Computed values

BaSb2O6 (P-31m)
functional: DFT (r2SCAN)
formation energy from the elements: -2.15 eV/atom

BaAu2ZnIn (I-4m2)
functional: DFT (PBEsol)
cell volume per atom: 23.8 Å³/atom

PtPd6Ag (P4/mmm), Cu_Pt defect, 1 in 4
functional: DFT (r2SCAN)
ΔE_sub: -0.28 eV

VNi8(110) surface (I4/mmm), 10.4 Å film
functional: DFT (r2SCAN)
specific surface energy: 2.45 J/m2

La3CrO (Pm-3m)
functional: LAK
mean density of states in a window of roughly ±0.4 eV centred on EF: 0.913 states/eV per atom
spin polarization ratio near the Fermi energy: 3.22 %
largest atomic spin magnetic moment: 4.037 μ_B

TaW2MoS8 (P1), neutral V_S defect (site 6 of 8), 24-atom cell, from the pure elements
functional: DFT-LDA
remark: doubtful: it includes the strain energy of another functional's geometry
formation energy E_f: 3.37 eV

MgPb3Sn2S6 (P3m1), Ag_Pb defect (site 1 of 3), 1 in 9
functional: hybrid DFT (HSE06)
calculated largest energy gap near the Fermi level: 0.517 eV
calculated ε(lowest unoccupied) − ε(highest occupied): 0.000 eV

Heusler TmPd2In
functional: N12
mean density of states in a window of roughly ±0.4 eV centred on EF: 1.814 states/eV per atom
spin polarization ratio near the Fermi energy: -71.99 %
largest atomic spin magnetic moment: 1.300 μ_B

Hf5Ru4Co(110) surface (P4/mmm), 9.1 Å film
functional: r2SCAN+rVV10
work function φ: 4.49 eV

SrIrZnSn (R3m)
functional: DFT (r2SCAN)
formation energy from the elements: -0.46 eV/atom

NaFeGe2O6 (C2/c), (001) surface, 10.5 Å film
functional: DFT (r2SCAN)
remark: not the ground state
electron affinity (EA): 6.30 eV

ScAu (Pm-3m), Hf substituting for Sc, 1 in 16
functional: r2SCAN-L
mean density of states in a window of roughly ±0.4 eV centred on EF: 0.843 states/eV per atom

V4W(11-20) surface (R-3m), 8.5 Å film
functional: DFT-LDA
mean density of states in a window of roughly ±0.2 eV centred on EF: 1.328 states/eV per atom

Mg3YCu8 (Cm)
functional: DFT-LDA
mean density of states in a window of roughly ±0.4 eV centred on EF: 0.450 states/eV per atom

Ti13Mo13Si2C24 (P1), far pair
functional: hybrid DFT (HSE06)
remark: doubtful: it includes the strain energy of another functional's geometry
energy of the pair relative to the two isolated defects: -1.589 eV

Sc2IrPd3Si4 (C222), Ni_Pd defect (4-fold site), 1 in 9
functional: DFT (r2SCAN)
unit-cell edge length a: 5.476 angstrom
unit-cell edge length b: 5.477 angstrom
c: 10.50 angstrom
average distance from the dopant site to its 4 nearest neighbors: 2.328 angstrom
atomic volume change ΔΩ/Ω0: -1.151 %